Simulation summary

gaseous TeMePh, name: methyl(phenyl)tellurium by binary-encounter-Bethe (BEB) theory on Hartree-Fock orbitals with an ωB97M-V threshold (remark: not checked against measurements) → electron energy at the peak of the ionization cross section 67 eV
amorphous phase of InGaZnO4 (3 K/ps quench), Ga atom (neighbours O at 1.80, 1.82 and 1.83 Å; nearest metal Ga at 2.59 Å; 1.74 Å from the defect) at an O vacancy holding one H (charge 0; as H on metal; the missing O was bonded to 3 Ga; nearest metals Ga at 1.7 Å, Ga at 1.9 Å, Ga at 2.2 Å, Ga at 3.0 Å and Zn at 3.4 Å) by HSE06 on r²SCAN geometries (remark: not checked against measurements; a learned potential made the glass; this method's Ga and In couplings were 30 to 70% too small in two measured radicals; the isotropic part lacks core polarization; this form is never the stable one in HSE06) → isotropic ⁶⁹Ga hyperfine coupling 589 MHz, principal ⁶⁹Ga hyperfine value (smallest in size) 535 MHz, principal ⁶⁹Ga hyperfine value (middle in size) 540 MHz, principal ⁶⁹Ga hyperfine value (largest in size) 692 MHz